{"formula": "YCuSb2", "sg": "P4/nmm, tetragonal", "case": "(113)-oriented surface", "xc": "r²SCAN", "work function [eV]": 4.12}
{"formula": "TlAgCdTe3", "sg": "Cm, monoclinic", "xc": "r²SCAN", "net magnetic moment [μB/atom]": 0.00}
{"formula": "Y2Ni2Sn", "sg": "Immm, orthorhombic", "xc": "r²SCAN", "formation energy [eV/atom]": -0.58}
{"formula": "hcp Pr", "xc": "r²SCAN", "remark": "4f moments left out", "net magnetic moment [μB/atom]": 0.00}